Calculated properties

1. amorphous phase of InGaZnO4 (270 K/ps quench), H atom (neighbours Ga at 1.57 Å (which has 3 O); nearest O at 2.73 and 2.77 Å) at an O vacancy holding one H (charge +1; as H on metal; the missing O was bonded to 1 In, 1 Ga and 2 Zn; nearest metals Ga at 1.9 Å, Zn at 2.4 Å, Zn at 2.5 Å, In at 2.8 Å and Ga at 3.3 Å): r2SCAN meta-GGA (remark: such values missed their lab check, which had only other elements; a learned potential made the glass) quadrupole coupling C_Q of ²H 0.078 MHz, field-gradient asymmetry η 0.02